formula, symmetry, theory, result
monoclinic C2H10As2N2O4, C2/c, r2SCAN+rVV10, bandgap pressure coefficient αP -15.7 meV/GPa; computed hydrostatic deformation potential of the gap (dE_g/dlnV) 0.30 eV; computed slope of the minimum direct gap vs. ln(V/V0) -0.01 eV; bulk modulus −V(∂P/∂V) 19.1 GPa
tetragonal La2RhCuAs2O2, P-4m2, DFT-r2SCAN, stiffness matrix element C11 172 GPa; stiffness matrix element C12 62.0 GPa; stiffness matrix element C13 68.3 GPa; stiffness matrix element C33 106 GPa; stiffness matrix element C44 37.8 GPa; stiffness matrix element C66 45.8 GPa
triclinic HgC3NH4Br2, P-1, r2SCAN+rVV10 shifted to the HSE06 gap, direct-transition absorption onset at α = 1 × 10⁴ cm⁻¹ 3.91 eV; computed E_onset − Eg 0.21 eV; direct-transition absorption onset at α = 10 × 10⁴ cm⁻¹ 4.40 eV; absorption coefficient at 589 nm from direct transitions 0.00 per μm; ideal solar conversion efficiency of a 0.5 micron thick PV cell without phonon-assisted absorption 0.1 %
MgBe2TeO6, C2/c, DFT-HSE06, computed electronic band gap 4.35 eV